First-principles data

Task: estimate the rev-vdW-DF2//r²SCAN+rVV10 result for the reaction TiBr4 → TiBr3* + Br* (opening one of the surface's Si-Si bonds) on Si(100)-(2×1), with one H on each dimer atom (1.18 nm² cell) (remark: r2SCAN+rVV10 missed its lab check on barriers).
Answer: Ea from the adsorbed state 1.30 eV and saddle-point energy relative to the isolated reactants 0.92 eV